## monoclinic Mg$_4$CdZnS$_6$ (P2/m)
DFT-HSE06 results
calculated bandgap energy: 2.5 eV

## monoclinic ZrTa$_7$C$_4$ (Pm)
DFT-r2SCAN results
volumetric mass density: 13.74 g cm⁻³
avg. NN distance r$_{NN}$: 2.184 angstrom
cell parameter a: 4.988 angstrom
lattice parameter b: 3.110 angstrom
lattice parameter c: 10.95 angstrom
β (conventional cell): 90.00 deg